Simulation summary

GGA-PBEsol predicts that the (10-10) surface of Pt2PdSn6 (P-3m1) (3.9 Å film) has a density of states N(E) averaged over approximately E_F ± 0.2 eV of 0.477 states/eV per atom.
r2SCAN+SOC predicts that a (10-10)-oriented Au1 Cu5 surface (P-62m) (7.8 Å thick film) (remark: doubtful) has a density of states N(E) averaged over approximately E_F ± 0.2 eV of 0.405 states/eV per atom.
HSE gives a (100)-oriented Hf3 Te1 surface (I-4) (11.1 Å thick film) a density of states N(E) averaged over approximately E_F ± 0.2 eV of 0.590 states/eV per atom.
GGA-PBEsol predicts that a (100)-oriented Ge1 N1 Sc3 surface (P4/mbm) (9.1 Å thick film) has a density of states N(E) averaged over approximately E_F ± 0.2 eV of 0.967 states/eV per atom.
GGA-PBEsol gives a (100)-oriented Nb7 Ti1 surface (I4/mmm) (11.5 Å thick film) a density of states N(E) averaged over approximately E_F ± 0.2 eV of 1.497 states/eV per atom.
HSE predicts that the (10-10) surface of Y3RhIn2Al3 (P-62m) (12.3 Å film) has a density of states N(E) averaged over approximately E_F ± 0.2 eV of 0.599 states/eV per atom.
GGA-PBEsol gives a (100)-oriented Ru1 V1 W1 surface (P4/nmm) (6.1 Å thick film) a density of states N(E) averaged over approximately E_F ± 0.2 eV of 1.157 states/eV per atom.
WC gives a (010)-oriented Ca3 Ga2 Pt4 surface (C2/m) (4.2 Å thick film) (remark: doubtful) a density of states N(E) averaged over approximately E_F ± 0.2 eV of 0.445 states/eV per atom.
GGA-PBEsol gives the (100) surface of Zn7Al (I4/mmm) (5.8 Å film) (remark: doubtful) a density of states N(E) averaged over approximately E_F ± 0.2 eV of 0.349 states/eV per atom.
HSE gives a (100) surface slab of Ca1 Co2 P2 (with a thickness of about 8 Å, orientation given in the ordered crystal's own axes) a density of states N(E) averaged over approximately E_F ± 0.2 eV of 0.488 states/eV per atom.
LDA gives Ba1 Li2 Mg2 Si2 (R-3m) a density of states N(E) averaged over approximately E_F ± 0.2 eV of 0.140 states/eV per atom.
GGA-PBEsol predicts that a (100) surface slab of Al1 Au2 La1 Zn1 (film thickness ~8 Å) has a density of states N(E) averaged over approximately E_F ± 0.2 eV of 0.708 states/eV per atom.
HSE gives a (110)-oriented Al4 Co5 W1 surface (P4/mmm) (5.9 Å thick film) a density of states N(E) averaged over approximately E_F ± 0.2 eV of 0.392 states/eV per atom.
r²SCAN gives a (110)-oriented Co4 Ga5 Rh1 surface (P4/mmm) (6.1 Å thick film) (remark: doubtful: the cell isn't fully relaxed) a density of states N(E) averaged over approximately E_F ± 0.2 eV of 0.561 states/eV per atom, a spin polarisation near the Fermi level of -15.78 % and a maximum local spin moment of 1.269 μ_B.
HSE gives a (110)-oriented Ta1 Zn8 surface (I4/mmm) (11.6 Å thick film) a density of states N(E) averaged over approximately E_F ± 0.2 eV of 0.279 states/eV per atom.
r²SCAN predicts that a (100)-oriented Al2 Cu5 Si1 surface (I4/mmm) (7.5 Å thick film) (remark: doubtful: the cells may differ in a second way, such as a distortion that only some of them made, so their differences needn't come from the stated change) has a density of states N(E) averaged over approximately E_F ± 0.2 eV of 0.263 states/eV per atom.